ScMg6Ca (P-6m2) by PET-OMat-S (machine-learned potential) (remark: without LO-TO splitting) => ω_max(Γ) 247 cm-1